According to r2SCAN, V_Cu^{×} in NiCu [P63/mmc] (μ_Cu at the Cu-rich limit) has a formation energy of 1.34 eV.